compound & symmetry & method & formation energy [eV/atom] \\
\hline
Sn3Se2I2 & C2/m, #12 & rVV10 & -0.63 \\
Sc3Au2Zn & P4/mmm & DFT (r2SCAN) & -0.73 \\